[HSE06+D3] rhombohedral sulfur: lattice parameter a = 10.92 Å, c-axis length = 4.539 Å, ρ_calc = 2.045 g/cc, average nearest-neighbor distance = 2.044 Å, shortest S nearest-neighbour distance = 2.044 Å, first-shell S bond distance (max.) = 2.044 Å; vs experiment: a = 10.9, c = 4.27 Å (rhombohedral), density = 2.14 g/cm³ (epsilon rhombohedral (S6 rings))
[vdW-DF3-opt2] SrMgPd2Ga intermetallic in I-4m2: N(E) within ~0.2 eV of EF = 0.460 states/eV per atom
[HSE06+D3(BJ)] Cu2TiSnO6 (copper titanium tin oxide) in Pmm2 (remark: not the ground state): lowest optical phonon frequency at Γ (imaginary shown as negative) = -79.12 cm-1
[vdW-DF-cx] Fe2Co3Sn intermetallic in P-3m1, using the Fe2Co3Ge cell parameters: magnetization M = 1.6 μ_B/atom
[PET-OMAD-S (machine-learned potential)] TaMo intermetallic in Cmmm (remark: without LO-TO splitting): highest-frequency Γ mode without LO–TO splitting = 220 cm-1
[GGA-PBEsol] Ga3AlP3Sb in R3m: lowest optical phonon frequency at Γ (imaginary shown as negative) = 46.10 cm-1, lattice thermal conductivity at 300 K, averaged over x, y and z = 19.59 W/m·K, κL (⊥ c, 300 K) = 22.84 W/m·K, c-axis lattice thermal conductivity at 300 K = 13.11 W/m·K, orientation-averaged phonon thermal conductivity at 300 K for isotopically pure material = 20.16 W/m·K
[r²SCAN] ZrCuGe (zirconium copper germanide) in P4/nmm: ρλ along the c-axis = 14.67 10⁻¹⁶ Ω m²
[r²SCAN+rVV10] CuInZrSe3 in P21/m (remark: doubtful: the gap is so narrow that the bands may be inverted): electron band mass = 0.73 m₀